Calculated properties

hydroxylated α-quartz SiO2(0001) with 9.7 geminal silanols per nm², etch step (*O)SiF3 + HF(g) + HF(g) → *OH + HF(g) + SiF4(g) (HF breaking the last Si-O back bond, with a second HF as the proton's relay; once the site has reacted with 1 HF), periodic surface cell, 1.44 nm² in area by ωB97M-V//r2SCAN+rVV10 (remark: r2SCAN+rVV10 missed its lab check on barriers; a higher saddle may lie on the way; other bonds change too; the saddle covers only a later part of the step) => energy barrier from the adsorbed state 0.98 eV, transition state energy with respect to the separated reactants 0.01 eV, overall barrier including desorption (largest rise from any state to a later one) 0.98 eV